Computed values

When an O atom (bonded to 2 In and 2 Zn; 2.69 Å from the defect) at an O vacancy holding one H (charge -1; as H on metal; the missing O was bonded to 1 In, 1 Ga and 2 Zn; nearest metals Zn at 1.7 Å, Zn at 1.8 Å, Ga at 1.8 Å, In at 2.6 Å and Zn at 3.3 Å) in a-InGaZnO4 (cooling rate 270 K/ps) is calculated with DFT (r2SCAN) (remark: not checked against measurements; a learned potential made the glass; it may ionize in a larger cell; metals trap two of the electrons, and in HSE06 such forms are almost never as stable as charge +1; without the cell's charged background, about 0.2 eV higher per unit of positive charge; with the core hole its sign may differ), the initial-state oxygen 1s core-electron binding energy minus its mean value in the film without defects is -0.40 eV and the initial-state contribution to the O 1s binding energy shift, referenced to the same atom with no defect present is 0.05 eV.